Simulation summary

r²SCAN+rVV10 shifted to the HSE06 gap gives ScUCl₆ (C2/m, no. 12) a calculated onset above band gap of 0.00 eV, an onset of direct absorption at 10 per μm of 2.10 eV, a direct absorption at 589 nm of 11 per μm and an efficiency of an ideal solar cell 0.5 μm thick by direct absorption of 17.7 %.